{"compound": "bare rutile TiO2(110)", "system": "reaction ZnEt2 → ZnEt* + Et* (dissociative adsorption), 1.15 nm² cell", "method": "r2SCAN+rVV10", "remark": "sensitive to the slab's thickness", "Bader charge of the reacting Ti atom at the transition state [e]": 2.30, "Bader charge of the reacting O atom at the transition state [e]": -1.16, "Bader charge of the reacting Zn atom at the transition state [e]": 0.91, "Bader charge of the reacting C atom at the transition state [e]": -0.51}